Simulation summary

tetragonal HfAg2 (P4/nmm, No. 129), at 7.5 GPa by hybrid DFT (HSE06) → calculated bandgap 0.00 eV
rhombohedral LuScB2O6 (R-3, No. 148) by DFT (r2SCAN) (remark: without LO-TO splitting) → highest Γ-point phonon frequency 1242 1/cm
rhombohedral CaPtH2 (R-3m, No. 166) by DSH → calculated bandgap 1.55 eV
tetragonal CaSc2Pd3 (P4/mmm, No. 123) by hybrid DFT (HSE06) → enthalpy of formation -0.97 eV/atom
V5Si (Cmmm) by DFT-PBEsol → electronic DOS in a window of about ±0.2 eV centered on the Fermi energy 0.959 states/eV per atom, Hill-averaged shear modulus GH 63.10 GPa, isotropic Young's modulus in the Voigt–Reuss–Hill (VRH) scheme 171.6 GPa, isotropic Poisson ratio (VRH) 0.359, longitudinal acoustic velocity (polycrystalline average) 6.849 km/s, transverse acoustic velocity vT in polycrystalline form 3.208 km/s
rhombohedral Al5P4Sb (R3m, No. 160), +0.5% biaxial strain in the (0001) plane by DFT-PBEsol → lowest ω_opt(Γ) (< 0 if imaginary) 47.65 1/cm, κl,avg (300 K) 25.42 W m⁻¹ K⁻¹, basal-plane (⊥ c) lattice thermal conductivity at room temperature 33.76 W m⁻¹ K⁻¹, directionally averaged lattice thermal conductivity at room temperature without isotope scattering 25.56 W m⁻¹ K⁻¹
triclinic K2SeSO5 (P1, No. 1) by DFT-PBEsol → volume 18.6 Å3/atom
Ca2CuO3 (Immm), -1% biaxial strain in the (100) plane by hybrid DFT (HSE06) → electronic DOS in a window of about ±0.2 eV centered on the Fermi energy 0.085 states/eV per atom, strain energy 2.974 meV per atom, half-trace of the in-plane stress tensor (compression negative) -3.883 GPa
cubic germanium diphosphide (Pa-3, No. 205), at 16 GPa by DFT (LDA) → lowest ω_opt(Γ) (< 0 if imaginary) 94.40 1/cm
Ag4Al (Cmmm) by r²SCAN+D4+SOC → enthalpy of formation 0.08 eV/atom
zinc-blende CdTe (F-43m), +1.5% shear strain between [001] and [110] by PET-OMat-S (machine-learned potential) → strain energy 0.439 meV per atom, τ 0.268 GPa
orthorhombic GaAl3N3P (Amm2, No. 38) by DFT (r2SCAN) → a 3.296 Å, b lattice parameter 6.697 Å, lattice constant c 9.231 Å, density 3.646 g/cc, average nearest-neighbour interatomic distance 1.983 Å
Ca4SeSF4 (C2/m) by SevenNet-0 (machine-learned potential) → transverse acoustic velocity vT in polycrystalline form 3.109 km/s, elastic Debye temperature θD 390.8 K
tetragonal Fr2K2OI2 (I4/mmm, No. 139) by DFT (r2SCAN) → lowest ω_opt(Γ) (< 0 if imaginary) 26.71 1/cm, relative permittivity εr (electronic contribution, averaged over directions) 3.004, direction-averaged n(0) 1.733
tetragonal IrCu (I41/amd, No. 141) by DFT (r2SCAN) → ab-plane ρ × λ 8.570 10⁻¹⁶ Ω m², (ρλ)_c 10.59 10⁻¹⁶ Ω m²
tetragonal Li2LaAlO4 (I-42m, No. 121), +1.6% biaxial strain in the (110) plane by DFT (r2SCAN) (remark: without LO-TO splitting) → highest Γ-point phonon frequency 689 1/cm